Calculated properties

Formula  Symmetry  Case  Method  Result
Ge4Se3S  P-1  Mo_i, ordered alloy  r2SCAN+rVV10  Bader charge on Mo for defect charge state q = +3 1.11 e; Bader charge on Mo for defect charge state q = -2 0.71 e
Si2ON2  Cmc21  Mo_Si  r²SCAN  Bader charge on Mo for defect charge state q = -4 1.17 e
Mg3CdTe4  P-43m  Mo_Mg, ordered alloy  r2SCAN+rVV10  Bader charge on Mo for defect charge state q = +2 0.97 e; Bader charge on Mo for defect charge state q = +1 0.92 e; Bader charge on Mo for defect charge state q = -1 0.54 e